First-principles data

With r²SCAN on r²SCAN+rVV10 geometries, we obtain for reacted Cl2 (split into 2 × Cl (on Pd)) on adsorbate-free Pd(111) (at a coverage of 0.95/nm²) (remark: other products may be lower) a work function with the adsorbate of 5.41 eV.
Calculations on an unsupported nanowire of diameter 0.61 nm with its axis along [100], made of orthorhombic Ru2Si (#62) (Ru8Si4 per period, 12 atoms in total) with DFT (r2SCAN) (remark: magnetic here, unlike the bulk, perhaps spuriously; functionals differ widely on its moments) yield a largest atomic magnetic moment of 1.26 μB, a lowest atomic magnetic moment (negative if opposed to the largest) of -1.26 μB and a net sum of the atomic magnetic moments (per 12-atom cell) of 0.00 μB.
Calculations on one impact of a neutral 75 eV Ar atom on Si(100)-(2×1):Cl with one Cl per dimer Si atom (at normal incidence onto a 0 K slab, aimed 0.1 Å from the highest Si, flight line 0.75 Å from Cl (height 1.9 Å above the top) and 0.10 Å from Si (at the top)) with DFT (r2SCAN) (remark: not checked against measurements; not converged with the k-mesh; a longer run might end differently; one trajectory, not a mean) yield a lasting energy change (of the relaxed slab and whatever left it, at rest, over the untouched slab and the free projectile) of 11.13 eV.
With ωB97X-D3(BJ), we obtain for the reactant complex of the gas-phase protolysis InCl3 + PH3 → In(PH2)Cl2 + HCl (singlet) a H-Cl distance (bond that the reaction forms) of 4.13 Å and a H-Cl Mayer bond order (bond that the reaction forms) of 0.00.
With r²SCAN+rVV10, we obtain for the band of the C-H stretch of CH bonded to two C and Ru (10 modes per cell) at the reacting site after the step RuCp2 → Ru(C5H5)* + C5H5* on Ru(0001) surface with a (2×2) overlayer of O in hcp hollows at 0.25 ML coverage (cell area 1.0 nm²) (remark: not checked against measurements; the product may have lower forms) an infrared intensity (per cell, field normal to the surface) of 3.0 km/mol.
With hybrid DFT (HSE06), we obtain for In_As close to the HfO2–InAs(001) interface, InAs In-terminated (5.0 Å into the InAs from interface 2, the lower cation-terminated (001) face of InAs against HfO2, at a site bonded to 4 In) (remark: one site in one model; this method missed its lab check) a transition level above valence band of InAs (+1/0) of 0.17 eV, a transition level below conduction band of InAs (+1/0) of 0.08 eV, a transition level above valence band of amorphous HfO2 (+1/0) of 2.27 eV and a transition level below conduction band of amorphous HfO2 (+1/0) of 3.28 eV.
With PBEsol ΔSCF on r²SCAN+rVV10 geometries, we obtain for a Cl atom (bonded to Si; accepting an H bond from O) of intact adsorbed SiH2Cl2 on (0001) face of wurtzite-structure ZnO after hydroxylation, carrying 5.6 OH bridges per nm² (at a coverage of 0.92/nm²) (remark: not checked against measurements; the slab has an unscreened polarization field; at best metastable, as a reacted form is lower; a bond of the surface opens) a core-level Cl 2p3/2 binding-energy shift (relative to Cl bonded to Si in gaseous SiH2Cl2) of -4.89 eV.
Calculations on the O–Hf complex (O_{i}–Hf_{Si}) in beta-trisilicon tetranitride (net charge 0 e) with DFT (r2SCAN) yield a Bader charge of N (one atom 3.2 Å from the defect's centre) of -2.31 e, a Bader charge of N (mean over 2 atoms 3.5 Å from the defect's centre) of -2.30 e, a Bader charge of N (one atom 3.7 Å from the defect's centre) of -2.30 e, a Bader charge of Si (one atom 3.7 Å from the defect's centre) of 3.09 e, a Bader charge of Si (one atom 3.8 Å from the defect's centre) of 3.09 e and a Bader charge of Si (one atom 4.0 Å from the defect's centre) of 3.08 e.
With DFT (r2SCAN), we obtain for an O atom (bonded to 2 Ga and 1 Zn; 3.42 Å from the defect) at an O vacancy holding one H (charge +1; as H on metal; the missing O was bonded to 2 In, 1 Ga and 1 Zn; nearest metals Ga at 1.6 Å, Zn at 2.1 Å, In at 2.4 Å, In at 2.5 Å and Ga at 3.2 Å) in a-In–Ga–Zn–O with cation ratio In:Ga:Zn = 4:1:1 (remark: not checked against measurements; a learned potential made the glass; without the cell's charged background, about 0.2 eV higher per unit of positive charge; with the core hole its sign may differ) an initial-state O 1s binding-energy shift (relative to its element's mean in the defect-free film) of 0.34 eV and an initial-state O 1s binding-energy shift (relative to the same atom without the defect) of 0.00 eV.
With HISS, we obtain for Ti incorporated on the La sublattice (Ti_{La}) in hexagonal lanthanum sesquioxide (M_tot = 1 μ_B at q = 0, M_tot = 0 μ_B at q = -1, metastable state at q = 0) (remark: the spin is unsure; a lower electronic state was found; this method missed its lab check) a transition level above valence band (0/-1) of 5.30 eV and a transition level below conduction band (0/-1) of 0.59 eV.
With DFT (r2SCAN), we obtain for an O vacancy with 2 neighboring O replaced by 2 N, near the a-Al2O3/a-In3GaZn2O8 interface (in the amorphous In3GaZn2O8, 0.4 Å away from interface 1) (remark: one site in one model; a metastable level in HSE06; the glass itself may hold the carrier; involves a charge at which two N have bonded as N2 or its anion; includes a wider rearrangement of the stack; a broken-symmetry spin state; the same calculation in HSE06 missed its lab check) a transition level above valence band of amorphous In3GaZn2O8 (+3/+2) of 0.40 eV.
With transition-state theory on HSE06-D3(BJ)//r²SCAN+rVV10, we obtain for the reaction O-H* + TiCl4 → O-TiCl3* + HCl (first ligand exchange) on 4H-SiC(0001):OH, one OH group per outermost Si (0.98 nm² supercell) (remark: r2SCAN+rVV10 missed its lab check on barriers; a higher saddle may lie on the way; on the hexagonally stacked one of this polytype's two terraces) a log10 of the rate of crossing the barrier in s⁻¹ (from the gas at 1 Torr, per free site, 100 °C) of -3.6, a log10 of the rate of crossing the barrier in s⁻¹ (from the gas at 1 Torr, per free site, 200 °C) of -2.9, a log10 of the rate of crossing the barrier in s⁻¹ (from the gas at 1 Torr, per free site, 300 °C) of -2.5, a log10 of the rate of crossing the barrier in s⁻¹ (from the gas at 1 Torr, per free site, 400 °C) of -2.1, a log10 of the rate constant of crossing the barrier in s⁻¹ (from the adsorbed state, 100 °C) of 1.2 and a log10 of the rate constant of crossing the barrier in s⁻¹ (from the adsorbed state, 200 °C) of 3.2.
Calculations on a Co interstitial (Co_{i}) in wurtzite aluminium nitride (q = +1, spin state 2S = 2) with hybrid DFT (HSE06) yield a distance from Co to Al (the 4th to 6th nearest Al) of 2.45 Å and a stretching force constant between Co and Al (the 4th to 6th nearest Al) of 3.7 eV/Å².
Calculations on brittle cleavage along a (111) sheet of Sb solutes occupying Si lattice sites in cubic CoSi2 (cobalt disilicide) (#225) (fluorite (C1) structure, 2.05 Sb atoms/nm², i.e. 1 per 4 primitive cells of the cleavage plane, no net charge in the cell, fracture between atomic planes separated by 1.53 Å, both surfaces terminated by Si) with RPBE on rescaled r²SCAN geometries (remark: not checked against measurements) yield a change in the rigid work of separation per Sb atom (from the pure crystal's) of -1.57 eV, a peak traction (in rigid separation, estimated at r2SCAN's peak opening) of 21.4 GPa and a relative change in the peak traction (from the pure crystal's, estimated at r2SCAN's peak opening) of -15.0 %.
With one-shot HSE06 on r²SCAN+rVV10 orbitals and geometries, we obtain for a freestanding ZrO2 membrane with (100) faces and 6 cation layers, derived from the polar oIII polymorph (Pca2_1) (polar direction c, 3 O → 2 N exchanges at a density of 1 per 26 Å² on each side) (remark: not checked against measurements; the k-mesh can miss a band edge) an ionisation energy (mean of both faces) of 7.46 eV and an electron affinity (mean of both faces) of 3.30 eV.
With RPBE//rev-vdW-DF2, we obtain for Rh(C2H4)2(acac) on Rh(111) with 11.4 Al atoms nm⁻² preadsorbed (1.57 nm² cell, acac: acetylacetonate) (remark: the same calculation in rev-vdW-DF2 missed its lab check on clean surfaces; the surface itself rearranges; it may split as it lands; the layer has a lower arrangement that the search missed; the search may have missed a lower arrangement of the layer) an adsorption energy (negative if bound) of -2.31 eV.
With ωB97M-V//r²SCAN+rVV10, we obtain for SiH2(NEt2)2 adsorbed on bare rutile SnO2(110) (coverage 0.58 per nm², intact) (remark: not checked against measurements; depends on the slab's thickness; at best metastable, as a reacted form is lower in r2SCAN+rVV10) an adsorption energy (negative if bound) of -1.95 eV.
With r²SCAN with half a core hole, we obtain for an O atom (of a hydroxyl; neighbours Ga at 1.97 Å (which has 4 O), In at 2.16 Å (5 O), Zn at 2.35 Å (5 O); H at 0.994 Å; 0.99 Å from the defect) at interstitial H (charge +1; as a hydroxyl; nearest metals Ga at 2.3 Å, In at 2.5 Å, Ga at 2.8 Å, In at 2.9 Å and Zn at 3.0 Å) in amorphous In-Ga-Zn oxide (In:Ga:Zn = 5:1:3) (1 eV broadening, energy scale calibrated to ZnO's measured peak) (remark: such values missed their lab check; a learned potential made the glass; includes a lasting rearrangement of the glass) an onset of the O K-edge absorption (where the cross-section reaches 0.25 Mb) of 533.79 eV, a centroid of the O K-edge absorption (over 528 to 548 eV) of 540.04 eV, a peak energy of the O K-edge absorption (1st of 2 peaks) of 537.8 eV and a peak energy of the O K-edge absorption (2nd of 2 peaks) of 539.5 eV.
Calculations on Ti on Hf's site in HfZrO4 (Pc) (net spin 0 μB at charge 0 and 1 μB at charge -1) with hybrid DFT (HSE06) (remark: the host also self-traps holes; such energies were too low in their lab check) yield a vertical emission energy if radiative (hole capture at charge -1) of 2.63 eV and a vertical photoionization energy (hole release from charge 0) of 4.82 eV.
Calculations on the H–vacancy complex (H_{i}–V_{O}) in zircon (ZrSiO4) (charge 0, spin 1/2, about Cs symmetry, nucleus: Si with 4 O at 1.63 Å, 3.62 Å from the atom with the most spin) with PBEsol on HSE06 geometries (remark: this charge is never the stable one) yield a net spin on the atom (in its Voronoi cell) of 0.007 electrons.
Calculations on the Zr–C complex (Zr_{Hf}–C_{O}) in ferroelectric orthorhombic hafnium(IV) oxide (charge +1, spin 1/2, on the O site with 4 Hf at a mean 2.18 Å, about C1 symmetry, nucleus: O with 2 Hf at 2.03 to 2.08 Å and 1 Zr at 2.24 Å, 2.56 Å from the atom with the most spin) with PBEsol on HSE06 geometries (remark: the electron may be partly the host's own) yield an isotropic ¹⁷O hyperfine coupling a of -16.1 MHz, an axial ¹⁷O hyperfine coupling b (A∥ = a + 2b) of -6.66 MHz, a quadrupole coupling eQVzz/h of ¹⁷O of 1.62 MHz and a net spin on the atom (in its Voronoi cell) of 0.046 electrons.
Calculations on a Zr atom (bonded to 6 O at 2.05 to 2.22 Å and 1 Cl at 2.40 Å; bonded to the added Cl; 1.7 Å into the orthorhombic Hf0.5Zr0.5O2 from the interface) at an O vacancy with added Cl (charge +1; 0.6 Å into the orthorhombic Hf0.5Zr0.5O2 from the interface) in a stack of amorphous SiO2 with an orthorhombic Hf0.5Zr0.5O2(100) overlayer with HSE06 ΔSCF (remark: atoms' shifts narrowly missed their lab check; one small model of the interface; the alloy is an ordered stand-in) yield a core-level Zr 3d binding-energy shift (relative to the same atom without the defect) of 0.45 eV.
With DFT (r2SCAN), we obtain for Hf0.5Zr0.5O2:(Mg,W) in the polar Pca2₁ phase, on 6.25% and 6.25% of cation sites respectively (fully relaxed, one Hf14Zr14Mg2W2O64 SQS, uniform switching through the tetragonal P4_2/nmc structure) (remark: not checked against measurements; the tetragonal structure is distorted) a switching barrier of 40.1 meV per formula unit, an energy of the reversed state relative to the start, with the dopants left in place of -2.6 meV per formula unit and a spontaneous polarization (half the charge switched along c) of 50.4 μC/cm².
Calculations on polar orthorhombic (Pca21) HfO2 with Gd on 6.25% of the cation sites and compensating vacancies on 1.56% of the O sites ((001) film at -3% biaxial strain, one quasi-random Hf30Gd2O63 cell, uniform polarization reversal with the polar and spacer layers swapping roles) with r²SCAN+rVV10 (remark: 4f levels left out) yield a volume per cation site (at the transition state) of 32.15 Å³ and a calculated band gap (at the transition state) of 4.13 eV.